Calculated properties

We ran HSEsol+SOC on Rh3Zn (Pm-3m) and found that its theoretical band gap is 0.00 eV.

We ran DFT-HSE06 on AlGaBN3 (No. 44) and found that its theoretical band gap is 4.18 eV.

When AlZnMgSr (No. 216) (at 1.5 GPa) is calculated with MS-B86bl, the theoretical band gap is 0.00 eV.

When AuKRbAs (No. 11) is calculated with DD-PBE0, the theoretical band gap is 1.76 eV.

When HfVCN (No. 129) is calculated with PBEsol+DMFT, the theoretical band gap is 0.00 eV.

When Ni6ZrSi4 (No. 187) is calculated with r²SCAN+rVV10, the theoretical band gap is 0.00 eV.

We ran DFT-PBEsol on ordered Hf0.75Ti0.25O2 (No. 12) (-2.4% equibiaxial strain in (001)) and found that its theoretical band gap is 2.72 eV.

We ran HISS on AgMgSr (No. 129) (same cell size and shape as SrMgZn) and found that its theoretical band gap is 0.00 eV.